Computed values

According to HSEsol, K2SnTe4 [P21/c] has a net moment of 0.00 μB/atom.
At the DFT-PBEsol level, NaMo6Se8 [R-3] shows a net moment of 0.00 μB/atom.
At the DFT-r2SCAN level, trigonal Ni4Ta2O9 [P-3c1] shows a net moment of 0.00 μB/atom.
At the r2SCAN+rVV10 level, orthorhombic Sc4Bi3Se [Cmmm] shows a net moment of 0.00 μB/atom.
According to DFT-r2SCAN, Tm6IO12 [R-3] (remark: 4f moments left out; the magnetic order is undecided) has a net moment of 0.05 μB/atom.
At the r2SCAN+rVV10 level, orthorhombic (NH4)4(CO3)(HCO3)2·H2O [Fmm2] shows a net moment of 0.00 μB/atom.
At the r2SCAN+rVV10 level, orthorhombic Rb2TeSe2 [Cmc21] shows a net moment of 0.00 μB/atom.
According to DFT-r2SCAN, trigonal ZrSn2O6 [P-31m] has a net moment of 0.00 μB/atom.